Simulation summary

crystal & space group & system & theory & remark & result \\
\hline
ZrRhIrCu & Pmmm & 193Ir Mössbauer spectrum & r²SCAN & - & ΔE$_{Q}$(Ir) -2.29 mm/s; principal component of the electric field gradient at the iridium site -14.2 ×10²¹ V/m²; η of the EFG at Ir 0.53 \\
MoNi$_{12}$Ga$_{3}$ & P4/mmm & - & r2SCAN + spin-orbit coupling & - & magnetocrystalline anisotropy K -0.042 MJ/m³; anisotropy energy E$_{ani}$ -0.0095 meV per magnetic atom \\
KBeP$_{3}$O$_{9}$ & P2$_{1}$2$_{1}$2$_{1}$ & calculated at 300 K & r²SCAN & - & 50% thermal conductivity accumulation frequency 64 cm⁻¹ \\
SrMnHfN$_{3}$ & P2$_{1}$/m & - & r2SCAN shifted to the HSE06 gap & - & 589 nm absorption coefficient due to k-conserving transitions 5.3 per μm \\
TaPtTe$_{5}$ & Cmcm & conduction-band electrons & r2SCAN + spin-orbit coupling & The undoped crystal's own electrons and holes change the coefficient by 10 μV/K or more up to 10²⁰ per cm³ at 300 K, up to 10²⁰ at 600 K and up to 10²¹ at 900 K, and the second set's often at heavier doping and lower temperature too. Those values, of which some even have their sign reversed, hang on the overlap, and on giving electrons and holes the same relaxation time. r2SCAN can close a real gap & Seebeck coefficient at 900 K and a carrier concentration of 1e+18 cm⁻³ 7 μV K⁻¹; Seebeck coefficient at 900 K and a carrier concentration of 1e+19 cm⁻³ 7 μV K⁻¹; Seebeck coefficient at 900 K and a carrier concentration of 1e+20 cm⁻³ 8 μV K⁻¹; Seebeck coefficient at 900 K and a carrier concentration of 1e+21 cm⁻³ 10 μV K⁻¹ \\
Hf$_{6}$IrTe$_{2}$ & P$\bar{6}$2m & - & r²SCAN & - & principal component of the electric field gradient at the iridium site 29.2 ×10²¹ V/m²; η of the EFG at Ir 0.00; modulus of the iridium nuclear quadrupole coupling e²Qq/h 576 MHz; Ir NQR frequency ν$_{NQR}$ (highest line) 288 MHz \\
RhPd$_{2}$PtSn$_{2}$ & Pmc2$_{1}$ & - & r²SCAN & - & principal component of the electric field gradient at the platinum site 9.82 ×10²¹ V/m²; η of the EFG at Pt 0.59 \\
AgC$_{6}$F$_{5}$ & Cmcm & H interstitial & r2SCAN+rVV10 with HSE06 band edges & - & charge-state transition level (+/0) referenced to the VBM 0.53 eV \\
Zr$_{2}$Fe$_{3}$Si & P6$_{3}$/mmc & - & r2SCAN + spin-orbit coupling & - & magnetocrystalline anisotropy K -0.45 MJ/m³; anisotropy energy E$_{ani}$ -0.083 meV per magnetic atom \\
Rb$_{2}$BeMnS$_{4}$ & Fddd & - & r2SCAN+rVV10 shifted to the HSE06 gap & - & 589 nm absorption coefficient due to k-conserving transitions 6.0 per μm \\
Y$_{2}$Zn & I4/mmm & - & r²SCAN & - & principal component of the electric field gradient at the yttrium site -0.78 ×10²¹ V/m²; η of the EFG at Y 0.16; principal component of the electric field gradient at the zinc site 0.60 ×10²¹ V/m²; η of the EFG at Zn 0.62; modulus of the zinc nuclear quadrupole coupling e²Qq/h 1.78 MHz; Zn NQR frequency ν$_{NQR}$ (highest line) 0.501 MHz \\
Sr$_{8}$CuGa$_{2}$ & C2/m & - & r²SCAN & - & electron occupation of the 3d subshell per copper atom 9.9; Cu 3d-band center vs. E$_{F}$ (occupied states) -2.45 eV; electron occupation of the 4s subshell per gallium atom 1.7; Ga 4s-band center vs. E$_{F}$ (occupied states) -5.52 eV; electron occupation of the 4p subshell per gallium atom 3.7; Ga 4p-band center vs. E$_{F}$ (occupied states) -0.85 eV \\